Computed values

crystal  symmetry  theory  remark  energy of mixing from CrSb3S8 and CrSb3Se8 in the R-3m structure [meV/atom]
CrSb$_3$Se$_6$S$_2$  C2/m  revTPSS  doubtful: it includes the strain energy of another functional's geometry  1.089